Calculated properties

| compound | space group | system | functional | remark | result |
|---|---|---|---|---|---|
| Sr6UO8 | #225 | - | r²SCAN+U | - | centroid of the Sr-projected phonon DOS 139 cm⁻¹; centroid of the U-projected phonon DOS 135 cm⁻¹; centroid of the O-projected phonon DOS 315 cm⁻¹ |
| ThB2O5 | #15 | - | r2SCAN meta-GGA | without LO-TO splitting | highest phonon wavenumber at q = 0 (without LO–TO splitting) 1452 cm⁻¹ |
| Mg2InSbN4 | Pmn21 | at 600 K | r2SCAN meta-GGA | - | 50% thermal conductivity accumulation frequency 68 cm⁻¹; 90% thermal conductivity accumulation frequency 162 cm⁻¹ |
| Hg2CdSe2S | #36 | n-type carriers | r²SCAN + SOC | The undoped crystal's own electrons and holes change the coefficient by 10 μV/K or more up to 10¹⁸ per cm³ at 600 K and up to 10¹⁹ at 900 K, and the second set's often at heavier doping and lower temperature too. Those values hang on the gap, and on giving electrons and holes the same relaxation time. r2SCAN usually makes a gap too narrow. HSE06 gives these bands a gap of 0.54 eV | max. power factor/τ (Seebeck magnitude ≥ 100 μV/K, T = 300 K) 0.49 ×10¹⁰ W/(m K² s); max. power factor/τ (Seebeck magnitude ≥ 100 μV/K, T = 600 K) 1.7 ×10¹⁰ W/(m K² s); max. power factor/τ (Seebeck magnitude ≥ 100 μV/K, T = 900 K) 3.5 ×10¹⁰ W/(m K² s) |
| HfSi2O6 | #15 | - | r2SCAN meta-GGA | - | mean Hf on-site force constant 444 N/m; mean Si on-site force constant 741 N/m; mean O on-site force constant 348 N/m |
| SrMg2Al2N4 | #8 | - | r2SCAN meta-GGA | - | position of the strongest infrared absorption band 557 cm⁻¹; I_IR of the strongest band 1795 km/mol; total infrared intensity 8689 km/mol; largest ω_LO among the polar modes 815 cm⁻¹ |
| Ti2GeSi3 | #20 | - | r2SCAN meta-GGA | - | EPC constant λ 0.33; proportion of the total e-ph coupling strength λ carried by the three lowest-lying branches 11 %; T_c 0.00 K; T_c^aniso 0.00 K; Sommerfeld constant γ including the electron-phonon factor (1 + λ) 6.9 mJ/(K² mol of formula units); total DOS at the Fermi level (both spins) 0.37 per eV per atom |
| elpasolite Rb2NaYF6 | - | - | r2SCAN meta-GGA | - | nearest-neighbour Y–F distance 2.16 Å; nearest-neighbour Na–F distance 2.25 Å; nearest-neighbour Rb–F distance 3.12 Å |
| MgAl2Te3Se | #1 | valence-band holes | HSE06 + SOC | - | max. power factor/τ (Seebeck magnitude ≥ 100 μV/K, T = 300 K) 12 ×10¹⁰ W/(m K² s) |
| orthorhombic yttrium indium oxide | - | n-type carriers | r²SCAN + SOC | - | 600 K Seebeck coefficient when doped to 1e+18 carriers per cubic centimeter -464 μV K⁻¹; 600 K Seebeck coefficient when doped to 1e+19 carriers per cubic centimeter -270 μV K⁻¹; 600 K Seebeck coefficient when doped to 1e+20 carriers per cubic centimeter -104 μV K⁻¹ |
| yttrium palladium borocarbide (YPd2B2C) | #139 | - | r2SCAN meta-GGA | - | cell volume per atom 12.7 Å^3/atom |
| BaSrMg2F8 | I-4 | - | r2SCAN meta-GGA | - | high-frequency dielectric constant 2.08; lattice contribution to the static dielectric constant 7.87; index of refraction (n) 1.44; birefringence 0.008; below-gap reflectance 0.033; clamped-ion polarisability 11.6 Å³ per formula unit |